When the reaction [C4H9Si]H* + Ru(EtCp)2 → [C4H9Si]Ru(EtCp)* + EtCpH (Ru(EtCp)2 = bis(ethylcyclopentadienyl)ruthenium) at a full inhibitor layer of butylsilane (bound by SiH3(nBu) → SiC4H10* + H2; 6.3 per nm²), less one molecule per cell, on bare (0001) face of ruthenium (1.57 nm² cell) is calculated with rev-vdW-DF2//r2SCAN+rVV10 (remark: not checked against measurements; from a constrained structure, not a true saddle; the reference layer relaxed to a lower form), the E_TS − E(separated reactants) is 8.34 eV and the E_TS − E_IS, with the adsorbed state as initial state (IS) is 8.93 eV.
When bis(ethylcyclopentadienyl)ruthenium adsorbed on a full inhibitor layer of aniline (bound by aniline + OH* → C6H6N* + H2O; 3.8 per nm²), less one molecule per cell, on disordered RuO2 layer on Ru(0001), with 3.8 OH per nm² (a model of ruthenium's native oxide) (1.57 nm² cell, gas at 10 Pa) is calculated with transition-state theory on rev-vdW-DF2//r2SCAN+rVV10 (remark: not checked against measurements; its electronic state is in doubt; one patch of a glass that a learned potential made; with estimated vibrations), the lg θ_eq for molecular adsorption at 250 °C, with no reactions considered is -4.4.